Compound, Space group, Case, Method, Remark, Formation energy relative to that of off-center Cl on Ni's site [eV]
nickel monosilicide, Pnma, Cl on Si's site near Si on Ni's site, RPBE, not checked against measurements, -0.18